DFT results

Crystal  Space group  Case  Functional  Remark  Result  experimental value
FeMnPtTi  F-43m, No. 216  +1.5% biaxial strain in the (001) plane  MACE-MPA-0 (machine-learned potential)  -  energy relative to the unstrained cell 2.039 meV/atom; mean in-plane stress, positive in tension 1.643 GPa  -
t-HfO₂  -  +1.6% uniaxial strain along [110]  DFT-HSE06  -  lattice constant a 3.578 Å; lattice constant c 5.142 Å; density 10.62 g/cm³; mean distance to the nearest neighbour 2.058 Å; shortest distance from O to its first shell of neighbours 2.058 Å; longest distance from O to its first shell of neighbours 2.610 Å  unstrained HfO2 (phase not stated): density = 10.01 g/cm³
GaS₃Sb  R3m, No. 160  -  HSE06+D3  -  calculated smallest direct gap 1.361 eV; hole mass (harmonic mean over directions) 0.698 m_e  -
Cu₂HgS₄Ti  I-42m, No. 121  -  WC  doubtful  hole mass (harmonic mean over directions) 0.622 m_e  -
CoFe₃Mn₂  C2/m, No. 12  +1.6% biaxial strain in the (001) plane, other dimensions held  MEAM (force field)  -  energy relative to the unstrained cell 7.124 meV/atom; mean in-plane stress, positive in tension 5.753 GPa  -
paraelectric Al₂BaO₄  -  +1.2% biaxial strain in the (0001) plane  optPBE-vdW  -  mean electron effective mass 0.44 m_e  -
BiCa₂O₆Ta  Amm2, No. 38  -  DFT-PBEsol  -  volume 21 Å³/atom  -
CrTa₁₁  Cmmm, No. 65  -  DFT-r2SCAN  -  lattice constant a 4.635 Å; lattice constant b 13.87 Å; lattice constant c 6.558 Å; density 16.08 g/cm³; mean distance to the nearest neighbour 2.788 Å; shortest distance from Cr to its first shell of neighbours 2.742 Å  -